First-principles data

C₁₆H₁₂BF₄FeNO₂ (P1̄, no. 2) | r²SCAN+rVV10 | atomic volume 9.9 Å³/atom
YScPdPt (Amm2, no. 38) | r²SCAN | atomic volume 20.4 Å³/atom
CaCoIrSi₂ (I4̄m2, no. 119) | r²SCAN | atomic volume 15.8 Å³/atom
Ti₈VGe₂ (C2/m, no. 12) | r²SCAN | atomic volume 16.7 Å³/atom
Y₂ScZrO (P4/mmm, no. 123) | r²SCAN | atomic volume 21.6 Å³/atom
CsPdHCl₆ (P1̄, no. 2) | r²SCAN+rVV10 | atomic volume 24.7 Å³/atom
C9H11Cu2N15 (P-1) | r²SCAN+rVV10 | atomic volume 10.4 Å³/atom
La₂Pd₄GaAl₃ (P4̄m2, no. 115) | r²SCAN | atomic volume 19.7 Å³/atom
Ni₃PtSi₄ (Pmm2, no. 25) | r²SCAN | atomic volume 12.2 Å³/atom
Zr₃Ru₂Pd (P4/mmm, no. 123) | r²SCAN | atomic volume 17.8 Å³/atom
Fe₂InCl₈ (Cm, no. 8) | r²SCAN+U+rVV10 | atomic volume 26.3 Å³/atom
Ti₁₀GaSb₆ (P3̄1m, no. 162) | r²SCAN | atomic volume 18.3 Å³/atom
ZnMoF₅ (C2/c, no. 15) | r²SCAN+U | atomic volume 13.7 Å³/atom
tristrontium dinitride (R3̄c, no. 167) | r²SCAN | atomic volume 22.5 Å³/atom
Ti4CP2N (P-3m1) | r²SCAN | atomic volume 12.4 Å³/atom
Ir₂ZnSn₂ (P3̄m1, no. 164) | r²SCAN | atomic volume 18.1 Å³/atom
CdCoP₄O₁₂ (C2/c, no. 15) | r²SCAN+U | atomic volume 12.6 Å³/atom
Ca4ScAg5 (P4/mmm) | r²SCAN | atomic volume 23.9 Å³/atom
YRh₂Sn₄ (Pnma, no. 62) | r²SCAN | atomic volume 20.9 Å³/atom
Rb₃MnGe₂Br₉ (P3̄m1, no. 164) | r²SCAN+U+rVV10 | atomic volume 31.9 Å³/atom
RhGaSn (F4̄3m, no. 216) | r²SCAN | atomic volume 18.9 Å³/atom
TaFeNiIr (Pmmm, no. 47) | r²SCAN | atomic volume 13.3 Å³/atom
Ca2Rh2O7 (Fd-3m) | r²SCAN | atomic volume 12.0 Å³/atom
LiGa₃I₄ (I4/mmm, no. 139) | r²SCAN+rVV10 | atomic volume 32.7 Å³/atom
SrCaS₆ (C2, no. 5) | r²SCAN | atomic volume 23.8 Å³/atom
LaCuAsP (I4/mmm, no. 139) | r²SCAN | atomic volume 19.8 Å³/atom
Sr₂Rh₂Sb (C2/c, no. 15) | r²SCAN | atomic volume 24.3 Å³/atom
Na₂AgInF₆ (R3, no. 146) | r²SCAN | atomic volume 14.5 Å³/atom
NbNiRh (Amm2, no. 38) | r²SCAN | atomic volume 14.1 Å³/atom
UPu₂Cl₈ (C2/m, no. 12) | r²SCAN+rVV10 | atomic volume 24.1 Å³/atom
La₆CoAg₂ (P2₁/c, no. 14) | r²SCAN | atomic volume 31.6 Å³/atom
CuAu₄Zn₇ (P1̄, no. 2) | r²SCAN | atomic volume 15.0 Å³/atom